a-GaZnO (Ga:Zn = 1:5), Zn atom (bonded to 4 O; 3.38 Å from the defect) at an O vacancy (charge +2; the missing O was bonded to 2 Ga and 1 Zn; nearest metals Ga at 2.1 Å, Zn at 2.6 Å, Zn at 3.0 Å, Ga at 3.3 Å and Zn at 3.4 Å) by LAK on r2SCAN geometries (remark: such values missed their lab check; a learned potential made the glass) => QCC C_Q for Zn-67 23.3 MHz
a-InZnO (In:Zn = 2:1), O atom (bonded to 3 In and 1 Zn; to 4 In without the defect; 3.03 Å from the defect) at an O vacancy (charge +2; the missing O was bonded to 4 In; nearest metals In at 2.4 Å, In at 2.4 Å, In at 2.7 Å, In at 2.9 Å and Zn at 3.6 Å) by DFT (r2SCAN) (remark: such values missed their lab check; a learned potential made the glass) => C_Q(¹⁷O) -2.76 MHz, EFG asymmetry parameter η 0.82
a-Ta₂O₅ functionalized with OH at 4.7 groups/nm², surface O atom (bonded to 2 Ta, and to Mo of the adsorbate; 2.9 Å below the adsorbate-free surface's top heavy atom) beside intact adsorbed MoO2Cl2, adsorption density 0.79 nm⁻² by r2SCAN on r2SCAN+rVV10 geometries (remark: one small patch, and a learned potential made the glass; the surface is metastable, as it has a lower form) => atoms-in-molecules (AIM) charge on O in the ground state -1.22 e, O Bader charge (core-hole state, incl. hole charge) -0.76 e
elemental ruthenium (space group P6₃/mmc, no. 194), cleavage along a (0001) plane doped with Pb at Ru sites, 1 Pb per 4 primitive in-plane unit cells (planar density 3.95 × 10¹⁴ cm⁻²), electrically neutral cell, fracture plane between layers initially 2.13 Å apart by PBEsol on rescaled r2SCAN geometries (remark: the same calculation in r2SCAN missed its lab check; may be of another magnetic state) => relaxed ΔW_sep per Pb atom (bulk-to-surface E_seg, negative if embrittling) -3.57 eV, relative change in relaxed W_sep vs. the pure crystal -37.2 %
diamond (carbon), S–B defect pair (S_C–B_C), q = -1 by DFT (r2SCAN) (remark: such values missed their lab check; one k-point can split like atoms by about 0.3 eV) => C 1s binding energy shift relative to defect-free bulk in the initial-state approximation (single atom 2.7 Å from the defect centre) -0.87 eV, C 1s core-electron binding energy shift ΔCEBE referenced to defect-free bulk (initial-state model, mean of 2 atoms at a distance of 2.8 Å from the defect centre) -1.01 eV, C 1s binding energy shift relative to defect-free bulk in the initial-state approximation (single atom 3.1 Å from the defect centre) -0.87 eV, initial-state C 1s core-level binding energy shift relative to the pristine crystal, averaged over 2 atoms at 3.2 Å from the defect center (lower value of 2 inequivalent site types at that distance) -0.74 eV, average initial-state C 1s core-level shift (CLS, binding-energy scale) from pristine bulk for 2 atoms in the shell 3.2 Å from the defect center, higher in value of the shell's 2 environments -0.67 eV
interstitial O in amorphous In2O3, at a site where it rests at charge 0 as a peroxide ion, with O bonded to In at 2.12 Å, In at 2.20 Å, and O bonded to In at 2.17 Å, In at 2.21 Å, Fermi level at the conduction band minimum, against ½O2 by DD-PBE0 (remark: a learned potential made the glass; not checked against measurements, and a related check on crystals missed; one site in one model; includes a lasting rearrangement of the glass) => formation energy in charge state -2 -0.94 eV
monoclinic hafnium(IV) oxide (space group P2₁/c, no. 14), Zr–Sc defect pair (Zr_Hf–Sc_Hf), charge +1, spin 1, about C1 symmetry, nucleus: O with 1 Zr at 2.04 Å, 1 Hf at 2.07 Å and 1 Sc at 2.16 Å, 2.56 Å from the atom with the most spin by hybrid DFT (HSE06) => smallest-magnitude principal value of the ¹⁷O hyperfine tensor 0.02 MHz, ¹⁷O A-tensor eigenvalue of intermediate magnitude 0.48 MHz, oxygen-17 hyperfine interaction tensor eigenvalue farthest from zero -20.4 MHz, core correction A1c to the ¹⁷O Fermi-contact hyperfine coupling 5.91 MHz
In-Ga-Zn oxide (amorphous, 3:2:1 metal atomic ratio), O atom (bonded to 3 In and 1 Zn; 2.45 Å from the defect) at an O vacancy holding one H (charge -1; as H on metal; the missing O was bonded to 1 In, 1 Ga and 2 Zn; nearest metals Ga at 1.8 Å, Zn at 1.8 Å, In at 2.4 Å, Zn at 2.4 Å and Ga at 2.6 Å) by DFT (r2SCAN) (remark: not checked against measurements; a learned potential made the glass; it may ionize in a larger cell; metals trap two of the electrons, and in HSE06 such forms are almost never as stable as charge +1; without the cell's charged background, about 0.2 eV higher per unit of positive charge; with the core hole its sign may differ) => O 1s XPS binding energy shift (initial-state approximation) referenced to the mean of all O sites in the defect-free film 0.20 eV, O 1s binding energy shift in the initial-state approximation, relative to the same atom without the defect 0.27 eV
wurtzite AlN (space group P63mc), S on N's site next to Zr on Al's site, charge 0, spin 1, about C3v symmetry, nucleus: S with 3 Al at 2.19 Å and 1 Zr at 2.43 Å, part of the defect, 2.43 Å from the atom with the most spin by PBEsol on HSE06 geometries => CQ(³³S) 3.14 MHz, net unpaired spin inside the atomic Voronoi polyhedron 0.145 electrons
beta-carborundum, Ag incorporated on the Si sublattice (Ag_Si), N↑ − N↓ equivalent to 2 μB at q = +1 and 3 μB at q = 0 by HISS (remark: such values missed their lab check) => 0 K emission peak width (FWHM) for capture of a CBM electron by the +1 charge state 0.32 eV
boron nitride (space group F4̄3m, no. 216), Pt incorporated on the B sublattice (Pt_B) by hybrid DFT (HSE06) (remark: spin-orbit coupling matters here, and is left out; less sure for a partly filled d or f shell; the host's gap may be too narrow) => E(1+/2+) - E_VBM 0.62 eV, E_CBM - E(1+/2+) 5.17 eV, E(0/1+) - E_VBM 1.77 eV, E_CBM - E(0/1+) 4.02 eV, E(1−/0) - E_VBM 3.56 eV, E_CBM - E(1−/0) 2.23 eV
α-Al2O3 (space group R-3c), Si on Al's site next to Zr on Al's site, charge -1, spin 1/2, about C1 symmetry, nucleus: Zr with 6 O at 2.10 to 2.23 Å, part of the defect and with the most spin by hybrid DFT (HSE06) (remark: this charge is never the stable one) => net unpaired spin inside the atomic Voronoi polyhedron 0.633 electrons, Ns↑ − Ns↓ in the atom's PAW sphere 0.051 electrons, site-projected net spin of p character (PAW sphere) -0.001 electrons, d-projected spin magnetization within the atom's PAW sphere 0.484 electrons